| formula | system | method | remark | shortest bond from adsorbate H to surface Sn [Å] | largest change in Si-H bond length on adsorption [Å] | largest change in Si-C bond length on adsorption [Å] |
|---|---|---|---|---|---|---|
| SiHMe3 adsorbed on fluorinated rutile SnO2(110), with 4.7 terminal F and 4.7 bridging F per nm² | molecular adsorbate, areal density 0.78 nm⁻² | r²SCAN+rVV10 | at best metastable, as a reacted form is lower in r2SCAN+rVV10 | 2.06 | 0.086 | -0.020 |